an O vacancy with added H and OH near the interface of nitrided SiO2 on the polar faces of 4H-SiC (0.9 Å into the amorphous SiO2 from interface 1, the Si face, (0001), of 4H-SiC against nitrided SiO2) was studied in r2SCAN meta-GGA (remark: one site in one model; shallow levels aren't counted; a lower structure may be missing), where its stable charge state q at EF = EV (4H-SiC) equals 2 e and its q at EF = E_CBM (4H-SiC) equals 0.00 e.
an interstitial C atom close to the interface between Al₂O₃ and 4H-SiC(0001) (4.4 Å into the amorphous Al2O3 from interface 2, the C face, (000-1), of 4H-SiC against Al2O3, bonded to 1 Al + 2 O at charge +2, bonded to 3 Al + 1 O at charge -2) was studied in TASK (remark: one site in one model; shallow levels aren't counted; includes a wider rearrangement of the stack; the defect moves or rebonds away from this site), where its stable charge state q at EF = EV (4H-SiC) equals 2 e and its q at EF = E_CBM (4H-SiC) equals -2 e.